Computed values

HSE06-D3(BJ)//r²SCAN+rVV10 with a CCSD(T) cluster correction run on amorphous SiO2 with 1.4 free OH per nm², etch step (*O)Si(OH)3 + H2O(g) + H2O(g) → *OH + H2O(g) + Si(OH)4(g) (H2O breaking the last Si-O back bond, with a second H2O as the proton's relay; once the site has reacted with 2 H2O), at the Si that starts bonded to O at 1.62, O at 1.62, O at 1.63 and O at 1.64 Å, whose 1.64 Å bond breaks, 1.45 nm² cell (remark: r2SCAN+rVV10 missed its lab check on barriers; a higher saddle may lie on the way; one patch of a glass that a learned potential made; one site of one small amorphous model; the surface is metastable, as it has a lower form) finished: activation barrier relative to the adsorbed reactants = 1.30 eV, transition-state energy minus the sum of the isolated reactant energies = 0.19 eV, Ea,rev (from adsorbed products) = 0.86 eV, effective barrier (largest energy rise from an earlier to a later state along the pathway, including desorption) = 2.07 eV